An In atom (bonded to 5 O; 3.49 Å from the defect) at interstitial H (charge -1; as H on metal; nearest metals Ga at 1.5 Å, Ga at 3.0 Å, Ga at 3.0 Å, Ga at 3.2 Å and Ga at 3.3 Å) in non-crystalline In-Ga oxide of metal composition In:Ga = 1:5 was studied in LAK on r2SCAN geometries (remark: such values missed their lab check, which had only other elements; a learned potential made the glass; usually not the lowest form at this charge; the sign means little, as η is near 1), where its C_Q(¹¹⁵In) equals 213 MHz.
Within HSE06 on r2SCAN geometries, an In atom (bonded to 5 O; 2.68 Å from the defect) at an O vacancy holding one H (charge +1; as H on metal; the missing O was bonded to 3 In and 1 Zn; nearest metals In at 2.0 Å, Zn at 2.2 Å, In at 2.2 Å, In at 2.7 Å and Zn at 3.3 Å) in non-crystalline In-Zn oxide of metal composition In:Zn = 2:1 (remark: such values missed their lab check, which had only other elements; a learned potential made the glass) is found to have a C_Q(¹¹⁵In) of 142 MHz.
Within r2SCAN with semicore states, an In atom (bonded to 4 O at 2.01 to 2.10 Å) in amorphous mixed oxide of indium, gallium and zinc in the atomic proportions 4:1:1 (defect-free, quenched sample 7) (remark: such values missed their lab check, which had only other elements; a learned potential made the glass) is found to have a C_Q(¹¹⁵In) of 218 MHz.
Within LAK on r2SCAN geometries, an In atom (bonded to 5 O at 2.11 to 2.17 Å) in non-crystalline In-Zn oxide of metal composition In:Zn = 5:1 (defect-free, quenched sample 7) (remark: such values missed their lab check, which had only other elements; a learned potential made the glass) is found to have a C_Q(¹¹⁵In) of 187 MHz.
Within r2SCAN with semicore states, an In atom (bonded to 6 O at 2.10 to 2.22 Å) in non-crystalline In-Ga oxide of metal composition In:Ga = 3:1 (defect-free, quenched sample 8) (remark: such values missed their lab check, which had only other elements; a learned potential made the glass) is found to have a C_Q(¹¹⁵In) of 156 MHz.
An In atom (bonded to 5 O; to 6 O without the defect; 3.99 Å from the defect) at interstitial H (charge -1; as H on metal; nearest metals In at 1.8 Å, Zn at 2.1 Å, Ga at 2.7 Å, Zn at 3.1 Å and Ga at 3.5 Å) in amorphous mixed oxide of indium, gallium and zinc in the atomic proportions 3:2:1 was studied in LAK on r2SCAN geometries (remark: such values missed their lab check, which had only other elements; a learned potential made the glass; usually not the lowest form at this charge), where its C_Q(¹¹⁵In) equals 216 MHz.
Within LAK on r2SCAN geometries, an In atom (bonded to 5 O; 3.89 Å from the defect) at an O vacancy (charge +2; the missing O was bonded to 4 In; nearest metals In at 2.5 Å, In at 2.5 Å, In at 2.5 Å, In at 2.7 Å and In at 3.5 Å) in a-In2O3 (remark: such values missed their lab check, which had only other elements; a learned potential made the glass) is found to have a C_Q(¹¹⁵In) of -217 MHz.
Within HSE06 on r2SCAN geometries, an In atom (bonded to 5 O; 3.81 Å from the defect) at an O vacancy with one H 2.2 Å away (charge -1; as H on metal; the missing O was bonded to 4 Zn; the metals nearest to the vacant site are Zn at 1.6 Å, Zn at 1.6 Å, Zn at 1.9 Å, Zn at 2.3 Å and Zn at 3.4 Å) in non-crystalline In-Zn oxide of metal composition In:Zn = 1:5 (remark: such values missed their lab check, which had only other elements; a learned potential made the glass; it may ionize in a larger cell; metals trap two of the electrons, and in HSE06 such forms are almost never as stable as charge +1) is found to have a C_Q(¹¹⁵In) of 263 MHz.
Within r²SCAN, an In atom (bonded to 5 O; to 6 O without the defect; 2.49 Å from the defect) at an O vacancy (charge +2; the missing O was bonded to 2 In and 2 Zn; nearest metals Zn at 2.2 Å, In at 2.5 Å, Zn at 2.6 Å, In at 2.6 Å and Zn at 3.3 Å) in amorphous In-Zn oxide (In:Zn = 1:2) (remark: such values missed their lab check, which had only other elements; a learned potential made the glass) is found to have a C_Q(¹¹⁵In) of 249 MHz and a quadrupolar asymmetry of 0.36.
Within LAK on r2SCAN geometries, an In atom (bonded to 6 O; 3.82 Å from the defect) at an O vacancy holding two H (charge 0; as two H on metals; the missing O was bonded to 1 In and 2 Ga; nearest metals Ga at 1.9 Å, Ga at 2.0 Å, In at 2.5 Å, In at 3.1 Å and In at 3.3 Å) in amorphous In-Ga oxide (In:Ga = 2:1) (remark: such values missed their lab check, which had only other elements; a learned potential made the glass) is found to have a C_Q(¹¹⁵In) of -179 MHz.
Within r²SCAN, an In atom (bonded to 6 O; 3.67 Å from the defect) at interstitial H (charge +1; as a hydroxyl; nearest metals In at 2.6 Å, In at 2.6 Å, In at 2.6 Å, Ga at 2.7 Å and In at 2.8 Å) in amorphous In-Ga-Zn oxide (In:Ga:Zn = 3:1:1) (remark: such values missed their lab check, which had only other elements; a learned potential made the glass; includes a lasting rearrangement of the glass) is found to have a C_Q(¹¹⁵In) of -152 MHz and a quadrupolar asymmetry of 0.51.
Within HSE06 on r2SCAN geometries, an In atom (bonded to 6 O; 3.29 Å from the defect) at interstitial H (charge -1; as H on metal; nearest metals Zn at 1.7 Å, Ga at 2.0 Å, In at 2.2 Å, In at 2.3 Å and Zn at 2.9 Å) in amorphous In-Ga-Zn oxide (In:Ga:Zn = 2:3:1) (remark: such values missed their lab check, which had only other elements; a learned potential made the glass; usually not the lowest form at this charge) is found to have a C_Q(¹¹⁵In) of 191 MHz.
An In atom (bonded to 6 O; 3.74 Å from the defect) at an O vacancy holding two H (charge +2; as one H on metal and a hydroxyl; the missing O was bonded to 2 Ga and 2 Zn; nearest metals Zn at 1.5 Å, Ga at 1.9 Å, Zn at 2.2 Å, Ga at 2.3 Å and Ga at 3.3 Å) in amorphous mixed oxide of indium, gallium and zinc in the atomic proportions 1:3:2 was studied in r²SCAN (remark: such values missed their lab check, which had only other elements; a learned potential made the glass; the sign means little, as η is near 1), where its C_Q(¹¹⁵In) equals -235 MHz and its quadrupolar asymmetry equals 0.96.
Within HSE06 on r2SCAN geometries, an In atom (bonded to 7 O; 3.67 Å from the defect) at an O vacancy with one H 3.0 Å away (charge -1; as H on metal; the missing O was bonded to 1 In, 1 Ga and 1 Zn; the metals nearest to the vacant site are Zn at 1.6 Å, In at 2.0 Å, Ga at 2.5 Å, Zn at 3.1 Å and Zn at 3.5 Å) in amorphous InGaZnO4 generated with a cooling rate of 270 K/ps (remark: such values missed their lab check, which had only other elements; a learned potential made the glass; it may ionize in a larger cell; metals trap two of the electrons, and in HSE06 such forms are almost never as stable as charge +1; includes a lasting rearrangement of the glass; the sign means little, as η is near 1) is found to have a C_Q(¹¹⁵In) of 111 MHz.
Within LAK on r2SCAN geometries, an In atom (bonded to 6 O; 3.85 Å from the defect) at an O vacancy with one H 3.0 Å away (charge -1; as H on metal; the missing O was bonded to 1 In and 2 Zn; the metals nearest to the vacant site are In at 1.5 Å, Zn at 1.7 Å, Zn at 2.6 Å, Ga at 3.1 Å and Zn at 3.1 Å) in amorphous mixed oxide of indium, gallium and zinc in the atomic proportions 1:1:4 (remark: such values missed their lab check, which had only other elements; a learned potential made the glass; metals trap two of the electrons, and in HSE06 such forms are almost never as stable as charge +1) is found to have a C_Q(¹¹⁵In) of 234 MHz.
An In atom (with a share of the trapped electrons; neighbours O at 2.12, 2.18, 2.20 and 2.26 Å; nearest metal In at 2.92 Å; 3.71 Å from the defect) at interstitial H (charge -1; as a hydroxyl; nearest metals In at 2.5 Å, In at 2.5 Å, In at 2.5 Å, Ga at 2.9 Å and Ga at 3.1 Å) in non-crystalline In-Ga oxide of metal composition In:Ga = 1:2 was studied in HSE06 on r2SCAN geometries (remark: such values missed their lab check, which had only other elements; a learned potential made the glass; metals trap two of the electrons, and in HSE06 such forms are almost never as stable as charge +1; includes a lasting rearrangement of the glass), where its C_Q(¹¹⁵In) equals -209 MHz and its quadrupolar asymmetry equals 0.77.
Within HSE06 on r2SCAN geometries, an In atom (bonded to 6 O; 2.76 Å from the defect) at an O vacancy (charge +2; the missing O was bonded to 2 In and 1 Zn; nearest metals Zn at 2.1 Å, In at 2.4 Å, In at 2.8 Å, Zn at 3.1 Å and Zn at 3.1 Å) in amorphous In-Ga-Zn oxide (In:Ga:Zn = 2:1:3) (remark: such values missed their lab check, which had only other elements; a learned potential made the glass; includes a lasting rearrangement of the glass) is found to have a C_Q(¹¹⁵In) of 351 MHz.
An In atom (bonded to 6 O; to 7 O without the defect; 2.25 Å from the defect) at an O vacancy (charge 0; the missing O was bonded to 3 In and 1 Zn; nearest metals In at 1.8 Å, Zn at 2.1 Å, In at 2.3 Å, In at 2.3 Å and Ga at 3.3 Å) in amorphous mixed oxide of indium, gallium and zinc in the atomic proportions 2:1:1 was studied in LAK on r2SCAN geometries (remark: such values missed their lab check, which had only other elements; a learned potential made the glass; the sign means little, as η is near 1), where its C_Q(¹¹⁵In) equals 222 MHz.
An In atom (bonded to 6 O at 2.07 to 2.33 Å) in amorphous In-Zn oxide (In:Zn = 1:3) (defect-free, quenched sample 5) was studied in r2SCAN with semicore states (remark: such values missed their lab check, which had only other elements; a learned potential made the glass), where its C_Q(¹¹⁵In) equals -170 MHz.
Within r²SCAN, an In atom (bonded to 6 O; 3.71 Å from the defect) at interstitial H (charge +1; as a hydroxyl; nearest metals Zn at 2.4 Å, Zn at 2.4 Å, Zn at 2.5 Å, Ga at 2.6 Å and Zn at 2.6 Å) in amorphous mixed oxide of indium, gallium and zinc in the atomic proportions 1:3:6 (remark: such values missed their lab check, which had only other elements; a learned potential made the glass) is found to have a C_Q(¹¹⁵In) of -292 MHz and a quadrupolar asymmetry of 0.39.
Within LAK on r2SCAN geometries, an In atom (with a share of the trapped electrons; neighbours O at 2.17, 2.20 and 2.42 Å; nearest metal Ga at 3.08 Å; 2.93 Å from the defect) at interstitial H (charge -1; as a hydroxyl; nearest metals In at 2.6 Å, In at 2.6 Å, Zn at 2.8 Å, In at 2.9 Å and Zn at 3.1 Å) in amorphous mixed oxide of indium, gallium and zinc in the atomic proportions 2:1:2 (remark: such values missed their lab check, which had only other elements; a learned potential made the glass; it may ionize in a larger cell; metals trap two of the electrons, and in HSE06 such forms are almost never as stable as charge +1) is found to have a C_Q(¹¹⁵In) of -305 MHz and a quadrupolar asymmetry of 0.66.
Within LAK on r2SCAN geometries, an In atom (bonded to 5 O; to 6 O without the defect; 2.46 Å from the defect) at an O vacancy (charge 0; the missing O was bonded to 4 In; nearest metals In at 1.4 Å, In at 2.0 Å, In at 2.4 Å, In at 2.5 Å and Zn at 3.3 Å) in non-crystalline In-Zn oxide of metal composition In:Zn = 1:1 (remark: such values missed their lab check, which had only other elements; a learned potential made the glass) is found to have a C_Q(¹¹⁵In) of 284 MHz.